Calculated properties

Crystal  Space group  Case  Method  Remark  Result
ordered ZnTe0.25Se0.75  #215  missing Se atom  DD-RSH-CAM  further charges may be stable  transition level above valence band (+2/0) 1.32 eV; transition level below conduction band (+2/0) 1.29 eV; transition level above valence band (0/-2) 2.14 eV; transition level below conduction band (0/-2) 0.47 eV
auric oxide (Au2O3)  #43  F dopant on an O site, Wyckoff site 8a, x = 0, y = 0, z = 0.06  DD-RSH-CAM  -  transition level above valence band (+1/0) 1.83 eV; transition level below conduction band (+1/0) 1.25 eV; transition level above valence band (0/-1) 2.27 eV; transition level below conduction band (0/-1) 0.81 eV
Tl2GeSe3  #2  missing Ge atom  r2SCAN+rVV10 with HSE06 band edges  further charges may be stable  transition level above valence band (+2/0) 0.13 eV; transition level below conduction band (+2/0) 1.47 eV; transition level above valence band (0/-2) 0.85 eV; transition level below conduction band (0/-2) 0.75 eV; transition level above valence band (-2/-4) 1.12 eV; transition level below conduction band (-2/-4) 0.48 eV
KNbS2  #194  interstitial H atom  DD-RSH-CAM  further charges may be stable  transition level above valence band (+1/-1) 0.95 eV; transition level below conduction band (+1/-1) 0.41 eV
AgInSeS  Cc  Ag vacancy  HSE06  -  transition level above valence band (0/-1) 0.05 eV; transition level below conduction band (0/-1) 1.17 eV
α-Al2O3  R-3c  Mg on Al's site next to a vacancy of Al  HSE06  Mg_Al–v_Al can rearrange into a lower defect  transition level above valence band (-1/-2) 1.81 eV; transition level below conduction band (-1/-2) 6.30 eV; transition level above valence band (-2/-3) 1.87 eV; transition level below conduction band (-2/-3) 6.23 eV
Tb3ONSe2  C2/m  Zr on Tb's site, site 4i at 0.39 0 0.06  HSE06  further charges may be stable; 4f levels left out  transition level above valence band (+1/0) 2.88 eV; transition level below conduction band (+1/0) 0.06 eV
magnesium orthosilicate (Mg2SiO4)  #164  interstitial H atom  r2SCAN with HSE06 band edges  -  transition level above valence band (+1/-1) 4.74 eV; transition level below conduction band (+1/-1) 1.93 eV